Simulation summary

one Pd adatom on adsorbate-free anatase TiO2(101) | r2SCAN+rVV10 | distance to the nearest O atom (at its lowest site): 2.07 Å | height above the clean surface's outermost atom (at its lowest site): 0.35 Å | Bader charge (at its lowest site): 0.22 e | magnitude of its Hirshfeld spin moment (at its lowest site): 0.00 μB